Calculated properties

SnBa2Se2S2 (space group P2_1/m) by r2SCAN50 -> calculated energy gap 5.29 eV
BaAl2HfO6 (space group R32) by r²SCAN -> enthalpy of formation -3.14 eV atom⁻¹
HfSrTeO6 (space group P312), fixed SrPtTeO6 cell by r²SCAN -> Hill shear modulus 45.98 GPa, E_Hill 122.0 GPa, elastic modulus C11 244.5 GPa, elastic modulus C12 139.2 GPa, elastic modulus C13 70.22 GPa
TiCuSrH6 (space group F-43m) by PBEsol -> V/N 11.3 Å³/atom